DFT results

orthorhombic Cs₂MnSe₂ (#72) by DFT (PBE) => calculated direct gap Eg^dir 1.99 eV
triclinic Al₂Br₆Hg₅I₂ (#2) by HSE06 hybrid DFT => calculated direct gap Eg^dir 1.62 eV
rhombohedral Ag₂I₄Sr (#160) by HSE06 hybrid DFT => calculated direct gap Eg^dir 2.50 eV
scheelite IO₄Rb by DFT (PBE) => calculated direct gap Eg^dir 2.53 eV